Formula & Symmetry & Case & Method & Remark & Result \\
\hline
Ir₇Cr₄Si₆ & Im-3m & - & DFT (PBE) & - & unit cell dimension a 7.874 Å \\
Mg5ZnO6 & Cmmm & +1% biaxial strain in the (001) plane & PET-OMat-S (machine-learned potential) & - & energy difference ΔE with respect to the unstrained lattice 1.638 meV/atom; average in-plane normal stress (+ tensile, − compressive) 2.639 GPa \\
WTaN₂ & P-6 & on the lattice of TaTiN2 & DFT (PBEsol) & - & electronic density of states near the Fermi level (within about 0.4 eV) 0.452 states/eV per atom \\
PbSiGe₂ & P3m1 & -1.6% uniaxial strain along [1-100] & DFT (PBEsol) & - & cell volume per atom 25.8 Å3/atom \\
W₂ZnCdO₈ & P2 & - & DFT-LDA & doubtful: it includes the strain energy of another functional's geometry & formation energy -2.21 eV atom⁻¹ \\
AlBN₂ & Pm & +2.4% biaxial strain in the (001) plane & rev-vdW-DF2 & - & unit cell dimension a 3.209 Å; lattice parameter b 2.862 Å; length of lattice vector c 4.388 Å; calculated density 2.773 g/cc; average nearest-neighbor distance ⟨d_NN⟩ 1.546 Å; d_min(B–first shell) 1.376 Å \\
SnZn₄SeTe₄ & P4mm & - & rev-vdW-DF2 & - & formation energy -0.02 eV atom⁻¹ \\
ordered SnS₀.₅Se₁.₅ & P-3m1 & P-3m1 order with 12% unlike pairs & r2SCAN meta-GGA & doubtful: it includes the strain energy of another functional's geometry & relative energy vs. P3m1 ordering 0.137 meV/atom \\
CuRhTi₂ & P4/mmm & - & vdW-DF-C09 & doubtful: it includes the strain energy of another functional's geometry & formation energy -0.42 eV atom⁻¹ \\
TaYS₄ & C2/c & - & SevenNet-l3i5 (machine-learned potential) & - & lowest optical phonon frequency at Γ (imaginary shown as negative) 70.10 cm-1 \\
TiHfLaKO₆ & F-43m & at 6 GPa & r2SCAN meta-GGA & - & unit cell dimension a 7.919 Å; calculated density 6.693 g/cc; average nearest-neighbor distance ⟨d_NN⟩ 2.115 Å; d_min(K–first shell) 2.800 Å; longest K bond length in the first coordination shell 2.800 Å; volume change -2.908 % \\
CdHgTe2 & P-4m2 & - & MACE-MPA-0 (machine-learned potential) & - & cell volume per atom 36.9 Å3/atom \\
Cd₃Ni₉O₁₆ & C2 & - & r2SCAN meta-GGA & - & maximum local spin moment 1.630 μB \\
BaCs₄Br₆ & R-3c & +3.6% uniaxial strain along [11-20], other dimensions held & DFT (PBE) & - & energy difference ΔE with respect to the unstrained lattice 2.245 meV/atom; longitudinal stress in uniaxial tension (+) or compression (−) 0.402 GPa \\
HfTiO4 & Pc & - & rSCAN & - & harmonic average of the effective mass of holes over crystal directions 1.293 m_0 \\
IrRu₃O₈ & Cmmm & +1% biaxial strain in the (010) plane & r2SCAN meta-GGA & - & unit cell dimension a 6.312 Å; lattice parameter b 6.410 Å; length of lattice vector c 6.326 Å; calculated density 8.089 g/cc; average nearest-neighbor distance ⟨d_NN⟩ 1.952 Å; d_min(O–first shell) 1.934 Å \\
NbLi₂AsO₆ & R3 & - & DFT (PBE) & without LO-TO splitting & highest-frequency Γ mode without LO–TO splitting 725 cm-1 \\
cubic ScB₁₂ & - & -2.25% biaxial strain in the (110) plane, other dimensions held & DFT-LDA & - & electronic density of states near the Fermi level (within about 0.4 eV) 0.077 states/eV per atom \\
W₄TaZrN₆ & P3m1 & +0.5% biaxial strain in the (0001) plane & DFT (PBEsol) & doubtful & energy difference ΔE with respect to the unstrained lattice 0.783 meV/atom \\
B1 LiCl & - & +1.6% uniaxial strain along [001], other dimensions held & DFT (PBEsol) & - & average nearest-neighbor distance ⟨d_NN⟩ 2.531 Å; d_min(Cl–first shell) 2.531 Å; longest Cl bond length in the first coordination shell 2.571 Å \\
ordered Ge₀.₂₅Si₀.₇₅O₂ & C2 & -1% biaxial strain in the (001) plane & rigid-ion Morse (force field) & - & energy difference ΔE with respect to the unstrained lattice 0.397 meV/atom; average in-plane normal stress (+ tensile, − compressive) -0.477 GPa \\
Fe₇Si₄ & P-6m2 & - & r2SCAN meta-GGA & doubtful & cell volume per atom 12.1 Å3/atom \\
SbB₃N₄ & P-6m2 & on the lattice of AlB3N4 & GFN1-xTB (tight binding) & doubtful: it relaxed to a cell whose proportions differ from the given one's by over 8% & electronic density of states near the Fermi level (within about 0.2 eV) 0.128 states/eV per atom \\
FeSr₂O₃Cl & P4/nmm & +3% uniaxial strain along [110] & DFT (PBEsol) & - & mean ε_trans -0.805 % \\